Calculated properties

When 1T-hafnium disulfide (space group P-3m1, no. 164) is calculated with PBE+D3(BJ), the average volume per atom is 21.5 Å³/atom.